Simulation summary

1. CsCl-type SiCo: MACE-MPA-0 (machine-learned potential) (remark: doubtful: the cell is unstable against strain in DFT) polycrystalline shear modulus in the Voigt-Reuss-Hill approximation 64.29 GPa, E_VRH 178.4 GPa, elastic stiffness coefficient c11 297.8 GPa, elastic stiffness coefficient c12 246.4 GPa, elastic stiffness coefficient c44 116.6 GPa, Poisson's ratio (Voigt–Reuss–Hill average) 0.387